Computed values

Ca2Co3O8 (C2/m), (110) surface, no spin by DFT-r2SCAN -> work function 4.82 eV
Mg12Cu4Zn8Sn12N (No. 156), without spin polarization by DFT-r2SCAN -> density 5.44 g/cm³, cohesive energy 2.60 eV/atom, states at Fermi level 0.218 per eV per atom
Hf2AlN MAX phase by r2SCANh -> volume 15.6 Å³/atom
Pb3SnO5 (No. 4), point defect Va(O)^{×} by r2SCAN+rVV10 -> change of the net moment by a vacancy 0.00 μB